Calculated properties

With r²SCAN+rVV10, harmonic, we obtain for Th3P4-type Nd3Te4 a one-dimensional root-mean-square displacement of tellurium at 298 K from dispersion-corrected r2SCAN of 0.100 Å.